First-principles data

According to AM05, Ag substituting for Si in Co3Si [P63/mmc] (1 in 6) (remark: doubtful: it includes the strain energy of another functional's geometry) has a substitution energy of 4.30 eV.
At the HSE06 level, a Ga-for-Zn substitution (12-fold site) in Zn<sub>3</sub>Hf<sub>3</sub>N [Fd-3m] (1 in 12) shows a substitution energy of -0.43 eV.
At the HSE06 level, a S-for-O substitution (3-fold site) in AgPdO<sub>3</sub> [Cmmm] (1 in 18) shows a substitution energy of 0.86 eV.
According to PBEsol, a W-for-Bi substitution in Bi<sub>2</sub>Pd<sub>3</sub>S<sub>2</sub> [I2<sub>1</sub>3] (1 in 8) has a substitution energy of 3.55 eV.
At the r²SCAN+rVV10 level, a Ti-for-W substitution in chi-Co<sub>3</sub>W (1 in 6) shows a substitution energy of -1.19 eV.
According to WC, a P-for-O substitution (next to 1 Ti) in potassium dititanate (K<sub>2</sub>Ti<sub>2</sub>O<sub>5</sub>) [C2/m] (1 in 20) (remark: doubtful: it includes the strain energy of another functional's geometry) has a substitution energy of 6.01 eV.
At the r2SCAN level, an Al-for-Co substitution (next to 8 Co and 4 Ti) in Co<sub>5</sub>RhTi<sub>2</sub> [I4/mmm] (1 in 20) (remark: doubtful: it includes the strain energy of another functional's geometry) shows a substitution energy of -3.46 eV.
At the MS1 level, an Ir-for-Ti substitution in A15 PtTi<sub>3</sub> (1 in 24) (remark: doubtful: it includes the strain energy of another functional's geometry) shows a substitution energy of -1.32 eV.
According to PET-OMat-S (machine-learned potential), a Sb-for-In substitution in silver indium telluride (AgInTe<sub>2</sub>) [I-42d] (1 in 10) has a substitution energy of 1.32 eV.
According to r2SCAN, a Se-for-As substitution in Ga<sub>2</sub>AsSb [I-42d] (1 in 8) (remark: doubtful) has a substitution energy of 0.47 eV.
According to PET-OMat-S (machine-learned potential), an Ag-for-Au substitution (12-fold site) in BiAu<sub>5</sub>Mg [P4/mmm] (1 in 20) has a substitution energy of 0.18 eV.
At the r²SCAN+rVV10 level, an O-for-S substitution (2-fold site) in ZrTl<sub>4</sub>S<sub>4</sub> [C2/m] (1 in 12) shows a substitution energy of -1.76 eV.